[r2SCAN meta-GGA] Ca4NSbTe [Cmcm] (remark: without LO-TO splitting): highest optical phonon frequency at Γ = 459 cm^-1